Simulation summary

According to optB88-vdW//rev-vdW-DF2, adsorbed CHCHC(O)CHCC on Rh(211) (remark: the same calculation in rev-vdW-DF2 missed its lab check) has a formation energy (against CH4(g), H2O(g) and H2(g)) of 6.60 eV. At the rev-vdW-DF2 level, adsorbed Ti(CH3) on Al-terminated Al3Ti(110) (remark: this method missed its lab check) shows a formation energy (against Ti(s), CH4(g) and H2(g)) of 0.72 eV. According to r2SCAN+rVV10//rev-vdW-DF2, adsorbed CHCHCHCHCH on Si-terminated NiSi2(111) (remark: the same calculation in rev-vdW-DF2 missed its lab check) has a formation energy (against CH4(g) and H2(g)) of 6.15 eV. According to rev-vdW-DF2, CH3NCHC adsorbed on Co/Si-terminated CoSi(100) (remark: this method missed its lab check) has a formation energy (against CH4(g), NH3(g) and H2(g)) of 2.92 eV. At the r2SCAN+rVV10//rev-vdW-DF2 level, adsorbed OSiO on Mo(321) (remark: the same calculation in rev-vdW-DF2 missed its lab check) shows a formation energy (against H2O(g), SiH4(g) and H2(g)) of -4.42 eV. According to rev-vdW-DF2, AlH(CH3)2Cl adsorbed on Al-terminated γ-TiAl(110) (remark: this method missed its lab check; a bond is so stretched that an adsorbate may be little more than its pieces; some starts fell apart, so it may be short-lived) has a formation energy (against Al(s), CH4(g), HCl(g) and H2(g)) of -1.25 eV. At the RPBE//rev-vdW-DF2 level, Cp adsorbed on Si-terminated PtSi(011) (axes b < a < c) (remark: the same calculation in rev-vdW-DF2 missed its lab check) shows a formation energy (against CH4(g) and H2(g)) of 6.20 eV. At the RPBE//rev-vdW-DF2 level, Ti(N(CH3)2)Cl adsorbed on Si-terminated C54-TiSi2(111) (remark: the same calculation in rev-vdW-DF2 missed its lab check) shows a formation energy (against Ti(s), CH4(g), NH3(g), HCl(g) and H2(g)) of -0.13 eV.